{"compound": "Ca3MgSe4", "space_group": "P-43m", "method": "r²SCAN", "density ρ [g/cm^3]": 2.902, "nearest-neighbor distance averaged over all atoms [angstrom]": 2.694, "mean nearest-neighbour (NN) distance of magnesium for a coordination number of 4 [angstrom]": 2.608, "mean nearest-neighbour (NN) distance of calcium for a coordination number of 4 [angstrom]": 2.836}
{"compound": "Al2CuPtTi2", "space_group": "P-6m2", "method": "r²SCAN", "density of states N(E) averaged over approximately EF ± 0.2 eV [states/eV per atom]": 0.804, "direction-averaged Drude plasma frequency [eV]": 4.169, "ab-plane unscreened plasma frequency [eV]": 2.696, "ħω_p,c [eV]": 6.132, "bulk resistivity × MFP, directional mean [10⁻¹⁶ Ω m²]": 9.981, "ρ0λ within the basal plane [10⁻¹⁶ Ω m²]": 21.67}
{"compound": "ZnSe", "space_group": "P42/mnm", "method": "HSE", "remark": "doubtful: it includes the strain energy of another functional's geometry", "relative energy vs. the sphalerite-type polymorph [meV per atom]": 45.36}
{"compound": "Cd3SSe4Sn2", "space_group": "Imm2", "method": "optB86b-vdW", "directionally averaged hole effective mass (harmonic mean) [m0]": 0.852}
{"compound": "PtTi2", "space_group": "I4/mmm", "method": "EAM (force field)", "V/N [A^3/atom]": 16.9}
{"compound": "GePd8Si3", "space_group": "I4mm", "method": "PET-OMat-S (machine-learned potential)", "V/N [A^3/atom]": 15.1}
{"compound": "C3Cd2N6Sr", "space_group": "C2/m", "method": "PET-OMAD-S (machine-learned potential)", "V/N [A^3/atom]": 14.1}
{"compound": "AuRuScZr", "space_group": "P4mm", "system": "keeping the ScZrRuRh lattice", "method": "rev-vdW-DF2", "remark": "doubtful", "mean carrier speed at the Fermi energy [10⁵ m/s]": 4.109}
{"compound": "SrZn5", "space_group": "P6/mmm", "method": "r²SCAN", "lowest zone-center optical phonon frequency (negative if imaginary) [cm^-1]": 91.93}
{"compound": "HgZn3Se2Te2", "space_group": "P3m1", "system": "+3% uniaxial strain along [11-20]", "method": "Stillinger-Weber (force field)", "energy relative to the unstrained structure [meV per atom]": 4.557, "axial stress under uniaxial loading (tensile positive) [GPa]": 1.802}
{"compound": "BaBr6Ca2", "space_group": "P-31m", "system": "+1.2% strain applied along the [0001] axis", "method": "GGA-PBEsol", "remark": "without LO-TO splitting", "maximum zone-center phonon frequency (no LO-TO splitting) [cm^-1]": 212}
{"compound": "MoNbW8", "space_group": "P-1", "method": "HSE", "enthalpy of formation [eV per atom]": -0.03}
{"compound": "CdMg3S4", "space_group": "Pmm2", "method": "revTPSS", "V/N [A^3/atom]": 23.6}
{"compound": "AgCr2O8Sc", "space_group": "I-4m2", "method": "PET-OMat-S (machine-learned potential)", "lowest zone-center optical phonon frequency (negative if imaginary) [cm^-1]": 63.83}
{"compound": "InN4Sc2Y", "space_group": "I4/mmm", "system": "-1% strain applied along the [110] axis", "method": "TASK", "calculated energy gap [eV]": 1.45}
{"compound": "BeZn4S3Te2", "space_group": "R3m", "system": "-2% biaxial strain in the (10-10) plane", "method": "GGA-PBEsol", "energy relative to the unstrained structure [meV per atom]": 6.551, "mean biaxial stress (tension positive) [GPa]": -2.453}
{"compound": "AgCl3Mg", "space_group": "R-3", "method": "PET-OMAD-S+D3(BJ) (machine-learned potential)", "V/N [A^3/atom]": 20.8}
{"compound": "As3PTe6", "space_group": "Cm", "method": "r²SCAN+D3(BJ)", "electron band mass [m0]": 0.23}
{"compound": "Ca3Zn2P4", "space_group": "C2/m", "method": "GAM", "V/N [A^3/atom]": 20.6}
{"compound": "2H-Se2W", "method": "HSE06+D3(BJ)", "calculated energy gap [eV]": 1.49, "experiment": "band gap = 1.2 eV (2H, bulk, indirect)"}
{"compound": "LiLuSTe", "space_group": "P3m1", "method": "MACE-MPA-0 (machine-learned potential)", "arithmetic mean of the Voigt and Reuss shear moduli [GPa]": 18.01, "Young's modulus E in the Hill approximation [GPa]": 46.96, "c11 [GPa]": 81.61, "c12 [GPa]": 28.07, "c13 [GPa]": 21.86, "c33 [GPa]": 58.65}
{"compound": "BI3", "space_group": "P63/m", "system": "at 8 GPa", "method": "r²SCAN+D3(BJ)", "remark": "without LO-TO splitting", "maximum zone-center phonon frequency (no LO-TO splitting) [cm^-1]": 725}
{"compound": "B2MgO4", "space_group": "Cccm", "method": "r²SCAN", "V/N [A^3/atom]": 8.2}
{"compound": "Pd2V3", "space_group": "I4/mmm", "method": "PBEsol+SOC", "remark": "doubtful: it includes the strain energy of another functional's geometry", "enthalpy of formation [eV per atom]": -0.21}